Calculated properties

We ran DFT (PBEsol) on Hf2VTiO8 (space group No. 115) and found that its density is 8.003 g/cm³, its mean distance to the nearest neighbour is 1.976 Å, its lattice constant a is 3.454 Å, its lattice constant c is 10.15 Å and its mean distance from the V site to its 4 nearest neighbours is 1.946 Å.
When NbIr (space group No. 51) is calculated with DFT (PBEsol), the density is 15.14 g/cm³, the mean distance to the nearest neighbour is 2.744 Å, the lattice constant a is 4.558 Å, the lattice constant b is 2.818 Å, the lattice constant c is 4.869 Å and the mean distance from the Nb site to its 12 nearest neighbours is 2.813 Å. Experiment gives NbIr (L1_0, P4/mmm) a density of 15.2 g/cm³.
When SiGe (space group No. 119) is calculated with DFT (PBEsol), the density is 5.032 g/cm³, the mean distance to the nearest neighbour is 2.558 Å, the lattice constant a is 4.930 Å, the lattice constant c is 2.735 Å and the mean distance from the Ge site to its 6 nearest neighbours is 2.617 Å.
When Sn2Ge3C3 (space group No. 156) is calculated with DFT (r2SCAN), the density is 6.021 g/cm³, the mean distance to the nearest neighbour is 2.005 Å, the lattice constant a is 3.586 Å, the lattice constant c is 12.17 Å and the mean distance from the C site to its 4 nearest neighbours is 2.080 Å.
We ran DFT (r2SCAN) on BaCu2O2 (space group No. 141) (under biaxial strain of -4.5% in the (100) plane) and found that its density is 6.220 g/cm³, its mean distance to the nearest neighbour is 1.938 Å, its longest distance from Ba to its first shell of neighbours is 3.013 Å and its strain normal to the (100) plane is 5.222 %.
When ZrTaCo6Al4 (space group No. 25) is calculated with DFT (PBE), the density is 7.790 g/cm³, the mean distance to the nearest neighbour is 2.543 Å, the lattice constant a is 3.006 Å, the lattice constant b is 5.885 Å, the lattice constant c is 8.839 Å and the mean distance from the Zr site to its 14 nearest neighbours is 2.780 Å.
When YInN2 (space group No. 166) is calculated with DFT (PBEsol), the density is 7.183 g/cm³, the mean distance to the nearest neighbour is 2.375 Å, the lattice constant a is 3.409 Å, the lattice constant c is 15.97 Å and the mean distance from the In site to its 6 nearest neighbours is 2.373 Å.
We ran DFT (PBEsol) on BiS3 (space group No. 160) and found that its density is 5.194 g/cm³, its mean distance to the nearest neighbour is 2.557 Å, its lattice constant a is 4.066 Å, its lattice constant c is 20.44 Å and its mean distance from the S site to its 6 nearest neighbours is 2.934 Å.
When Na2BiAsSnS6 (space group No. 143) is calculated with DFT (r2SCAN), the density is 4.044 g/cm³, the mean distance to the nearest neighbour is 2.520 Å, the lattice constant a is 6.704 Å, the lattice constant c is 6.761 Å and the mean distance from the Na site to its 11 nearest neighbours is 3.328 Å.
We ran DFT (PBE) on Si2Sb2O (space group I4/mmm) and found that its density is 3.830 g/cm³, its mean distance to the nearest neighbour is 2.081 Å, its lattice constant a is 5.139 Å, its lattice constant c is 10.37 Å and its mean distance from the Sb site to its 4 nearest neighbours is 2.739 Å.
When ReTe2 (space group Pa-3) (+1.6% biaxial strain in the (110) plane) is calculated with DFT (PBE), the density is 10.16 g/cm³, the mean distance to the nearest neighbour is 2.714 Å, the shortest distance from Te to its first shell of neighbours is 2.700 Å, the longest distance from Te to its first shell of neighbours is 3.053 Å and the strain normal to the (110) plane is -1.169 %. When unstrained ReTe2 (orthorhombic, Pbca) is measured, the density is 9.712 g/cm³ (X-ray density).
We ran DFT (PBEsol) on Sn3N4 (space group P31c) and found that its density is 5.790 g/cm³, its mean distance to the nearest neighbour is 2.030 Å, its lattice constant a is 9.105 Å, its lattice constant c is 6.586 Å and its mean distance from the Sn site to its 4 nearest neighbours is 2.041 Å. As measured, Sn3N4 (γ, spinel, Fd-3m) has a density of 7.42 g/cm³.
We ran PBE+D3(BJ) on TiHfS4 (space group No. 164) and found that its density is 4.945 g/cm³, its mean distance to the nearest neighbour is 2.477 Å, its lattice constant a is 3.491 Å, its lattice constant c is 11.28 Å and its mean distance from the Hf site to its 6 nearest neighbours is 2.514 Å.
We ran DFT (r2SCAN) on defect chalcopyrite ZnGa2Se4 and found that its density is 5.106 g/cm³, its mean distance to the nearest neighbour is 2.428 Å, its lattice constant a is 5.566 Å, its lattice constant c is 10.93 Å and its mean distance from the Zn site to its 4 nearest neighbours is 2.466 Å. Experiment gives it a density of 5.21 g/cm³ (defect chalcopyrite, structure assignment uncertain) and a = 5.496, c = 10.99 Å (defect chalcopyrite, 298 K, structure uncertain).
When SnPbO2 (space group No. 8) is calculated with rVV10, the density is 7.762 g/cm³, the mean distance to the nearest neighbour is 2.205 Å, the lattice constant a is 5.183 Å, the lattice constant b is 4.873 Å, the lattice constant c is 12.12 Å and the β of the conventional cell is 90.06 °.
We ran DFT (PBEsol) on rock salt InN (space group No. 225) (under biaxial strain of -0.75% in the (001) plane) and found that its density is 8.581 g/cm³, its mean distance to the nearest neighbour is 2.308 Å, its shortest distance from In to its first shell of neighbours is 2.308 Å, its longest distance from In to its first shell of neighbours is 2.341 Å and its strain normal to the (001) plane is 0.669 %. When unstrained InN (P63mc) is measured, the density is 6.8 g/cm³ (298 K).